Simulation summary

Task: estimate the hybrid DFT (HSE06) result for a (110) slab of BaSrCrO<sub>4</sub> (space group P2<sub>1</sub>/m, #11) (film 8.0 angstroms in thickness).
Answer: calculated band gap 2.77 eV

Q: What does rMS-RPBEl give for a Mn-on-Hf substitution (MnHf) (14-fold site) in Hf<sub>3</sub>GaC (space group Cmcm, #63) (16.7% Mn-doped)?
A: The density of states within about 0.4 eV of the Fermi energy is 0.535 states/eV per atom, the spin polarization around the Fermi energy is -16.46 %, the total magnetic moment per cell is 2.349 Bohr magnetons and the largest atomic spin magnetic moment is 2.908 Bohr magnetons.